We ran r2SCAN on Al2 Ru3 Si1 (Cmmm) ((100) in-plane biaxial strain of +3%) and found that its volume is 13.4 Å³/atom.
When Cu1 In1 Sn1 Te4 (I-4) is calculated with PBEsol, the volume is 31.4 Å³/atom.